First-principles data

Crystal; Symmetry; Method; Result
Sc4AsS2; No. 63; r2SCAN; "mean Sc Bader volume 12.9 Å^3; mean As Bader volume 32.6 Å^3; mean S Bader volume 25.0 Å^3"
Al3Pd4La2; No. 64; r2SCAN; "mean La Bader volume 21.2 Å^3; mean Pd Bader volume 24.8 Å^3; mean Al Bader volume 10.6 Å^3"